VMnGaC [P-3m1] | r2SCAN | net magnetic moment 0.6 μB per atom
orthorhombic CoMnSi [Pnma], uniaxially strained by -2% along [010] | PBEsol | net magnetic moment 1.1 μB per atom
rhombohedral Al$_{9}$CoMoRu [R3] | PBEsol | net magnetic moment 0.1 μB per atom
VPbO2 [R-3m] | r2SCAN+rVV10 | net magnetic moment 0.5 μB per atom
trigonal MnO$_{6}$PbW [P312] | r2SCAN | net magnetic moment 0.3 μB per atom
hexagonal Co$_{3}$Ni [P-6m2], +1% (0001) biaxial strain, out-of-plane dimension fixed | PBEsol | net magnetic moment 1.4 μB per atom
orthorhombic Fe$_{4}$MnPt$_{3}$ [Pmm2] | TASK (remark: not the ground state) | net magnetic moment 2.2 μB per atom
orthorhombic C$_{2}$Mn$_{6}$O [Cmmm] | HSE06 | net magnetic moment 2.3 μB per atom
trigonal Cl$_{6}$CsMnSc [P312] | LDA | net magnetic moment 0.6 μB per atom
beta-B$_{4}$CoO$_{7}$, magnetic ordering: ferromagnetic | BLYP+U | net magnetic moment 0.2 μB per atom
tetragonal Ag$_{2}$CoSc$_{3}$ [P4/mmm], +2.25% (001) biaxial strain, out-of-plane dimension fixed | MS0 | net magnetic moment 0.1 μB per atom
Mg3VO4 [Cmmm] | revTPSS | net magnetic moment 0.0 μB per atom
double perovskite CuO$_{6}$Sr$_{2}$Te | PBEsol | net magnetic moment 0.1 μB per atom
rhombohedral CoNb$_{4}$NiW$_{2}$ [R-3m], (0001) biaxial strain, ε = +2% | LDA | net magnetic moment 0.1 μB per atom
hexagonal Co$_{2}$Ir$_{3}$Mo [P-6m2], fixed MoCu$_{3}$Co$_{2}$ cell | HLE17 | net magnetic moment 0.7 μB per atom
tetragonal Cr$_{5}$Ir [P4/mmm], -3% (100) biaxial strain, out-of-plane dimension fixed | r2SCAN (remark: doubtful) | net magnetic moment 0.5 μB per atom
cubic CoCr$_{3}$ [Pm-3n], uniaxially strained by -0.8% along [001] | HSEsol | net magnetic moment 0.7 μB per atom
Fe5Co2Ni [Cmm2], +1% uniaxial strain along [100] | r2SCAN | net magnetic moment 2.2 μB per atom
cubic Ni$_{7}$Si [Fm-3m] | WC | net magnetic moment 0.3 μB per atom
Fe4CoPd2Ni [I4/mmm], -1.2% biaxial strain in the (001) plane | HSE06 | net magnetic moment 2.0 μB per atom
eta-Mn$_{3}$N$_{2}$, ↑↓↑↓ spin stacking of (110) planes | PBEsol | net magnetic moment 0.0 μB per atom
orthorhombic B$_{3}$C$_{2}$Gd$_{2}$ [Cmmm], uniaxially strained by +0.75% along [001] | HSE06 | net magnetic moment 2.1 μB per atom
cubic quadruple perovskite CaMn$_{7}$O$_{12}$ | HLE17 (remark: not the ground state) | net magnetic moment 1.4 μB per atom
trigonal O$_{2}$Pu$_{2}$Se [P-3m1] | HSE12s | net magnetic moment 2.0 μB per atom